Computed values

DFT (r2SCAN) predicts that Cu2AlSeS2 (Cc) has an energy of formation of -0.69 eV/atom.
r2SCAN+U predicts that Pu2Pa3O9 (I-4m2) has a magnetisation of 0.74 T and a spin polarisation at Fermi level of 97 %.
DFT (r2SCAN) predicts that Ca3Si4 (Immm) has a mean interband ε2 from 800 to 2500 nm of 17.
r2SCAN+U+rVV10 predicts that Mn2NiO6 (C2/m) has a bulk modulus of 80 GPa.
DFT (r2SCAN) predicts that Au2CuPd (P4/mmm) has a states at Fermi level with spin-orbit coupling of 0.30 per eV per atom.
r2SCAN+U predicts that Ti3Ni3Te2O16 (Cm) has an other spins edge below the valence band top of 0.54 eV and an other spins edge above the conduction band bottom of 1.64 eV.
DFT (r2SCAN) predicts that ReLi2O3 (R-3c) has a Neel temperature of 619 K, a mean field temperature of 836 K, a Curie Weiss temperature of -812 K, a magnon bandwidth of 191 meV and a fastest magnon speed of 68 km/s.
DFT (r2SCAN) predicts that Ir-193 Moessbauer spectrometry of InZnIr2 (P4/mmm) has an isomer shift against Ir metal (Ir) of -1.43 mm/s.